Simulation summary

## a-SiO2 with 4.1 surface OH sites per nm², band of the torsion of OH bonded to Si (mixed with the motion of the slab's own bonds; skeletal bend at Si bonded to four O; one mode per cell) at the reacting site after the step O-H* + SiMe3(NEt2) → O-SiMe2(NEt2)* + CH4, 1.5 nm² cell
rev-vdW-DF2 results
remark: not checked against measurements; one small patch, and a learned potential made the glass; the product may have lower forms; less sure, as it couples to atoms that were held
IR band intensity per simulation cell (electric field along the surface normal): 0.0 km/mol